First-principles data

r²SCAN+rVV10 with HSE06 band edges predicts that HfC(100)/Mg₃Sb₂(0001) (remark: this method failed a lab check: a barrier's change between two metals on one substrate) has an n-SBH of -0.24 eV and a p-SBH of 0.76 eV.
r²SCAN+rVV10 with HSE06 band edges predicts that Cr(100)/ZnSe₂(100) (remark: this method failed a lab check: a barrier's change between two metals on one substrate) has an n-SBH of 0.83 eV and a p-SBH of 0.83 eV.
r²SCAN with HSE06 band edges gives TaIr/BP(110) (remark: this method failed its lab check) an n-SBH of 1.21 eV and a p-SBH of 0.73 eV.
r²SCAN with HSE06 band edges gives Cd/AlGaN₂(0001) (remark: this method failed its lab check) an n-SBH of 1.40 eV and a p-SBH of 2.78 eV.
r²SCAN+rVV10 with HSE06 band edges predicts that Ga(010) on SrO-ended SrTiO3(001) (cubic perovskite structure) has an n-SBH of 0.64 eV.
r²SCAN+rVV10 with HSE06 band edges predicts that Pd₇Se₄(010)/MgTe₂(100) (remark: this method failed a lab check: a barrier's change between two metals on one substrate) has an n-SBH of 0.87 eV and a p-SBH of 0.87 eV.
r²SCAN+rVV10 with HSE06 band edges gives Ir₃Ge₇(110)/Si₂CN₄(100) (remark: this method failed a lab check: a barrier's change between two metals on one substrate) an n-SBH of 3.25 eV and a p-SBH of 2.52 eV.
r²SCAN with HSE06 band edges gives Tm/Ga₂AsP(001) (remark: this method failed a lab check: a barrier's change between two contacts on one III–V crystal; this method failed a lab check: a barrier's change between two nitrides or other such compounds on Si or Ge; 4f levels left out) an n-SBH of 0.48 eV and a p-SBH of 1.33 eV.